First-principles data

transition-state theory on rev-vdW-DF2//r2SCAN+rVV10 predicts that tetrakis(dimethylamido)hafnium adsorbed on a full inhibitor layer of acetylacetone (enol) (bound by Hacac → C5H7O2* + ½ H2; 3.3 per nm²), less one molecule per cell, on Mo (110), bare (slab cell with a surface area of 1.54 nm²) (remark: not checked against measurements; with estimated vibrations) has a common logarithm of k_des in s⁻¹ for the molecularly adsorbed species leaving intact at 150 °C of 12.6.
PBEsol at r2SCAN's lattice predicts that the Cl–N complex (Cl_O–N_O) in monoclinic O2Zr (net charge +3, oxygen site of coordination number 3, defect symmetry C1) has a bond length r(N–O) in the defect centre of 1.373 Å.
DFT-r2SCAN predicts that lanthanum oxide (La2O3) (P-3m1, #164) (A-type structure, in shear on (11-20) along [0001], other stresses relaxed) (remark: the indices depend on the axes' setting, which may be turned 180° about c from the usual one) has a change in volume when sheared to 21% strain of 5.9 %, a change in volume when sheared to 24.5% strain of 7.2 %, a change in volume when sheared to 28% strain of 8.2 %, a change in volume when sheared to 31.5% strain of 9.0 %, a change in volume when sheared to 35% strain of 9.4 % and a change in volume when sheared to 36.8% strain of 9.3 %.
transition-state theory on r2SCAN+rVV10 predicts that the reaction Mo(C6H6)2 → Mo(C6H6)* + C6H6 on amorphous Al2O3 surface bearing 7.2 OH groups per nm² (supercell area 1.11 nm², p_gas = 10 Pa) (remark: this method missed its lab check on sticking probabilities; a higher saddle may lie on the way; a lower path may exist; an upper limit; one patch of a glass that a learned potential made; the slab has a lower form) has an Arrhenius activation energy at 250 °C, relative to the adsorbed state of 1.76 eV, a log10 of the forward prefactor in s⁻¹ at 250 °C, with the adsorbed state as the initial state of 13.5 and a log10 of the surface reaction rate constant relative to the adsorbed state, k in s⁻¹, T = 250 °C of -3.5.
r2SCAN+rVV10 with HSE06 band edges gives interstitial H in 2H-S2W (remark: a charge may not be stable; not checked against measurements) a (+/0) CTL above the VBM of 0.98 eV, a (+/0) CTL below the CBM of 0.60 eV, a (0/-) CTL above the VBM of 1.18 eV and a (0/-) CTL below the CBM of 0.40 eV.
harmonic transition-state theory on rev-vdW-DF2 predicts that the reaction cyclo[CH(Si)CHCHCHCH]* → (Cp)* + Si* on Si-terminated tetragonal MoSi2(112) (remark: this method missed its lab check on barriers) has a log10(k1/s⁻¹), forward step, T = 200 °C of 9.5, a log10(k1/s⁻¹), forward step, T = 300 °C of 10.4 and a log10(k1/s⁻¹), forward step, T = 400 °C of 11.0.
LC-ωPBE-D3(BJ)/SMD//B3LYP-D4 gives the aqueous-phase oxidation of Si(OH)3-SnH3 (a cluster representing SiGeSn) at the Si-Sn bond by the HO2⁻ ion (3 more waters included explicitly, 1 mol dm⁻³ etchant, oxidation proceeds stepwise) (remark: this method missed its lab check) a ΔG‡ at 25 °C (maximum rise in G from the reactants or any prior minimum) of 43.1 kJ/mol and a log10 of the reaction rate per bond in 1/s from the Eyring equation at 25 °C with 1 M etchant of 5.3.
LAK on r2SCAN geometries gives an O atom (bonded to 1 In, 1 Ga and 1 Zn; 3.21 Å from the defect) at interstitial H (charge -1; as a hydroxyl; nearest metals Zn at 2.4 Å, Ga at 2.4 Å, Zn at 2.5 Å, In at 2.7 Å and In at 2.8 Å) in amorphous InGaZnO4 (a-InGaZnO4) (remark: such values missed their lab check; a learned potential made the glass; metals trap two of the electrons, and in HSE06 such forms are almost never as stable as charge +1) a ¹⁷O quadrupolar coupling constant C_Q of 3.13 MHz.
LAK on r2SCAN geometries gives an O atom (bonded to 1 In, 1 Ga and 2 Zn; 3.94 Å from the defect) at interstitial H (charge -1; as H on metal; nearest metals In at 1.9 Å, In at 1.9 Å, Ga at 2.7 Å, Zn at 3.0 Å and Zn at 3.0 Å) in amorphous indium gallium zinc oxide with an atomic ratio of In:Ga:Zn = 3:1:1 (remark: such values missed their lab check; a learned potential made the glass; usually not the lowest form at this charge; includes a lasting rearrangement of the glass) a ¹⁷O quadrupolar coupling constant C_Q of -3.33 MHz.
DFT-r2SCAN predicts that an In atom (neighbours O at 2.07, 2.12, 2.21, 2.21, 2.25 and 2.37 Å; nearest metal Ga at 3.08 Å; 3.73 Å from the defect) at an O vacancy holding one H (charge 0; as H on metal; the missing O was bonded to 2 In, 1 Ga and 1 Zn; nearest metals Zn at 2.0 Å, In at 2.3 Å, In at 2.3 Å, Ga at 2.3 Å and Ga at 3.3 Å) in amorphous indium gallium zinc oxide with an atomic ratio of In:Ga:Zn = 4:1:1 (remark: not checked against measurements; a learned potential made the glass; it may ionize in a larger cell; this method's Ga and In couplings were 30 to 70% too small in two measured radicals; the isotropic part lacks core polarization; this form is never the stable one in HSE06) has an isotropic ¹¹⁵In HFCC of 81.9 MHz, a principal value of A(¹¹⁵In) with the smallest magnitude of 81.3 MHz, a ¹¹⁵In hyperfine interaction along the principal axis of second-strongest coupling of 81.8 MHz and a principal hyperfine parameter Aii of ¹¹⁵In (largest in magnitude) of 82.5 MHz.
LAK on r2SCAN geometries gives an O atom (bonded to 2 In and 1 Ga; 2.52 Å from the defect) at interstitial H (charge -1; as H on metal; nearest metals In at 1.9 Å, In at 2.0 Å, Ga at 2.8 Å, Ga at 3.0 Å and In at 3.1 Å) in amorphous indium gallium zinc oxide with an atomic ratio of In:Ga:Zn = 10:1:1 (remark: such values missed their lab check; a learned potential made the glass; usually not the lowest form at this charge) a ¹⁷O quadrupolar coupling constant C_Q of 4.67 MHz.
DFT-r2SCAN gives MnP-type PdSi (Pnma) (r2SCAN structure, axes b < a < c) a Sharvin conductance per unit area through the (001) plane of 0.459 ×10¹⁵ S/m², a Sharvin conductance per unit area through the (100) plane of 0.612 ×10¹⁵ S/m², a Sharvin conductance per unit area through the (010) plane of 0.496 ×10¹⁵ S/m², a Sharvin conductance per unit area through the (110) plane of 0.543 ×10¹⁵ S/m², a Sharvin conductance per unit area through the (101) plane of 0.581 ×10¹⁵ S/m² and a Sharvin conductance per unit area through the (011) plane of 0.502 ×10¹⁵ S/m².
DD-r2SCAN predicts that substitutional Rh on the Si site in β-N4Si3 (μ_tot(q = +1) = 0 μB, μ_tot(q = 0) = 1 μB) has an offset ΔQ of the potential energy curve minima for charge states +1 and 0 of 1.53 amu^½ Å and a maximum atomic displacement between charge states +1 and 0 of 0.12 Å.
scalar-relativistic MP2 predicts that the B–Se pair (neutral atoms, isolated) (lowest electronic state found, head-on collision, vs. center-of-mass energy) (remark: not checked against measurements) has a closest-approach distance at 1000 eV of 0.3526 Å and a closest-approach distance at 3000 eV of 0.2111 Å.
LC-ωPBE-D3(BJ)/SMD//B3LYP-D4 predicts that the aqueous cleavage of the In-O bond of [In(OH)3-OSi(OH)3]⁻ (a cluster model of a silicate of In) by HF with H3O⁺ (3 extra explicit H2O, [preassociated etchant] = 1 M, via initial coordination of the entering group to the metal) (remark: this method missed its lab check; includes the metal's uptake of water; the metal may hold too few waters; forms with a further bridge, which can be much lower, were left out) has a complexation free energy at 25 °C (reactant complex minus separated reactants) of -79.4 kJ/mol, an activation free energy from the separated reactants to the first transition state (In–F bond formation) at 25 °C of -60.7 kJ/mol, a Gibbs free energy at 25 °C of intermediate Int1 (after the metal binds a new ligand other than water, before bond cleavage) referenced to the infinitely separated reactants of -97.1 kJ/mol, a Gibbs free energy of TS2 (2 H transfers) relative to the separated reactants at 25 °C of -73.8 kJ/mol, a second-intermediate free energy referenced to the free reactants (bond not yet broken, entering group other than water bonded to the metal, 25 °C) of -76.3 kJ/mol and a G(TS3, In-O breaking) − ΣG(isolated reactants) at 25 °C of -64.7 kJ/mol.
DFT-HSE06 predicts that tetragonal (P42/nmc) ZrO2 with La on 3.12% of the cation sites and Cl on 1.56% of the anion sites (stress-free, one quasi-random Zr31LaO63Cl cell) (remark: not checked against measurements; the tetragonal cell is distorted, and is tetragonal only on average) has a calculated band-gap energy (counting any defect levels) of 5.72 eV.